RPBE gives the (001) tetragonal O5Ti4 surface in No. 87 (slab: large) a hydrogen adsorption energy calculated with the RPBE functional of -0.10 eV.